DFT results

At the r2SCAN meta-GGA level, the (110) surface plane of MoBe12 in I4/mmm (half a plane of Be termination above 2 Be and 2 Be) shows a surface energy of 2.50 J/m². According to r2SCAN meta-GGA, the (101) surface plane of Nd3ReO7 in Cmcm (half a plane of O termination above O and O) has a surface energy of 0.99 J/m². At the r2SCAN meta-GGA level, the (100) surface plane of ScAu3 in Pmmn (ScAu3 termination above ScAu3) shows a surface energy of 1.15 J/m². According to r2SCAN meta-GGA, the (010) surface plane of columbite titanium dioxide (2 O termination above Ti) has a surface energy of 1.12 J/m². Measurements on TiO2 (rutile, P42/mnm) find a mean surface energy of 2.2 J/m² (anhydrous surface). At the r²SCAN+rVV10 level, the (100) surface of SrPd2Bi2 in P4/nmm (ending in SrPd2Bi2 over SrPd2Bi2) shows a surface energy of 0.80 J/m². According to r2SCAN meta-GGA, the (103) surface of Sr2RhO4 in I4/mmm (ending in half a plane of O over Sr) has a surface energy of 1.43 J/m². At the r²SCAN+U level, the (01-12) surface of Ba6Ni5O15 in R32 (ending in O over Ni) shows a surface energy of 1.11 J/m². At the r²SCAN+rVV10 level, the (101) surface of RbIn3S5 in P2/m (ending in half a plane of Rb over Rb and S) shows a surface energy of 0.42 J/m². At the r2SCAN meta-GGA level, the (100) surface plane of Ni3P (trinickel phosphide) in Cmcm (Ni3P termination above Ni3P) shows a surface energy of 2.09 J/m². At the r2SCAN meta-GGA level, the (110) surface plane of olivine-type NaHoGeO4 (2 O termination above GeO2) shows a surface energy of 1.51 J/m². At the r2SCAN meta-GGA level, the (100) surface plane of Sc6Zr2O in C2/m (Zr termination above Sc) shows a surface energy of 1.41 J/m². According to r2SCAN meta-GGA, the (130) surface plane of Ta4SiC2 in Cmcm (Si termination above Ta) has a surface energy of 1.91 J/m². According to r2SCAN meta-GGA, the (100) surface plane of YScSb in P4/nmm (YScSb termination above YScSb) has a surface energy of 1.18 J/m². According to r²SCAN+U, the (101) surface of NaCrF6 in Pnma (ending in 2 F (out of 3 F) over F, F (out of 3 F) and Cr) has a surface energy of 0.16 J/m². According to r2SCAN meta-GGA, the (110) surface of PrB3O6 in C2/c (ending in O over O and B) has a surface energy of 1.02 J/m². At the r2SCAN meta-GGA level, the (010) surface plane of pavonite (AgBi3S5) (AgBi3S5 termination above AgBi3S5) shows a surface energy of 0.40 J/m².